Calculated properties

According to PBEsol, orthorhombic ScAlN2 [Pna21] (-1.5% biaxial strain in the (100) plane) has a strain normal to the (100) plane of 1.830 %. According to PBE, NaBaTiBiO6 [F-43m] (at 3 GPa) has a volume of 13.4 Å³ per atom.